Computed values

With LDA, we obtain for Al$_{0.67}$Sc$_{0.33}$N:Ti,C (layered hexagonal, planarity enforced, Ti = 4.17% of cations, C = 4.17% of anions) (zero stress, one Al$_{30}$Sc$_{16}$Ti$_2$C$_2$N$_{46}$ special quasirandom structure (SQS)) (remark: not checked against measurements) a lattice parameter a of 3.417 Å and a unit-cell dimension along the c axis of 4.247 Å. With HSE06 + Boltzmann transport with a constant mean free path, we obtain for perovskite LaO3Pd (r2SCAN cell and atomic positions, with b > a > c) (remark: not checked against measurements) a transverse orbital magnetoresistance ratio averaged over three axes for field times mean free path of 100 T nm of 1.3 %, a transverse orbital magnetoresistance ratio averaged over three axes for field times mean free path of 1000 T nm of 35 %, an orbital Δρ$_∥$/ρ$_0$ averaged over three axes at Bℓ = 100 T·nm of 0.87 % and an orbital Δρ$_∥$/ρ$_0$ averaged over three axes at Bℓ = 1000 T·nm of 13 %. Calculations on the gas-phase reaction Ge(OMe)4 + NH3 → Ge(NH2)(OMe)3 + MeOH with ωB97M-V//PBE0-D3(BJ) (remark: not checked against measurements; the barrier from the reactants' complex may be much higher) yield a ΔH‡ (298 K), one step, relative to separated reactants of 67.9 kJ mol⁻¹, a ΔG^‡ at 298 K, 1 bar for one step, referenced to isolated reactants of 116 kJ mol⁻¹, a ΔG^‡ at 500 K, 1 bar for one step, referenced to isolated reactants of 148 kJ mol⁻¹ and a ΔG^‡ at 700 K, 1 bar for one step, referenced to isolated reactants of 178 kJ mol⁻¹. With r2SCAN+rVV10, we obtain for SiH3(NMe2) adsorbed on Ir(111), with a quarter layer of O in fcc hollows (2×2) (molecular adsorption, coverage 0.98 nm⁻²) (remark: at best metastable, as a reacted form is lower in r2SCAN+rVV10) a shortest N(adsorbate)-Ir(surface) bond length of 2.28 Å, a largest change in Si-N bond length on adsorption of 0.107 Å, a largest change in C-N bond length on adsorption of 0.045 Å and a largest change in Si-H bond length on adsorption of -0.012 Å.